DFT results

compound; space group; case; functional; result
BeCo3Si4; R3m; -; DFT-r2SCAN; formation energy -0.37 eV per atom
AlRe2YC; Cmcm; (100) surface; DFT-r2SCAN; work function 4.17 eV
VLiO3; C2/c; -; DFT-r2SCAN; electronic permittivity by r2SCAN 3.40
Be4Hf3C5; R-3m; -; DFT-PBEsol; theoretical band gap 0.00 eV
MoBa2O5; P4mm; (211) surface; DFT-r2SCAN; surface energy 0.57 J/m²
GeAsTe3; P21/m; -; DFT-r2SCAN; resistivity at 300 K of a square wire 8 nm wide in r2SCAN 84.4 μΩ cm
ErCa3O4; Pm-3m; -; DFT-r2SCAN; formation energy -3.15 eV per atom
Fe5Nb4Sb4; P-43m; -; DFT-r2SCAN; "density 8.77 g/cm³; energy above competing phases 139 meV/atom; cohesive energy 4.65 eV/atom; states at Fermi level 0.15 per eV per atom"
MnCmO3; Pnma; -; DFT-r2SCAN; "largest atomic moment 6.38 μB; magnetisation 0.59 T; lead of parallel spins over the best other order -40 meV per magnetic atom"
SnAu2CdS4; P-42c; -; DFT-HSE06; theoretical least direct gap 2.33 eV
Al2Ir3Ba3; P-62m; -; vdW-DF3-opt2; formation energy -0.23 eV per atom
SnAl4K2Te8; C2; -; DFT-r2SCAN; magnetic moment 0.00 μB per atom
ZnSb2; P4_12_12; -; DFT-HSE06; theoretical band gap 1.36 eV
Fr2Rb2Se; R-3m; -; DFT-r2SCAN; volume 70.3 Å³ per atom
AlYTeO6; P-31c; -; DFT-HSE06; theoretical least direct gap 5.83 eV
GaAlO3; R3c; (01-12) surface; DFT-r2SCAN; surface energy 1.75 J/m²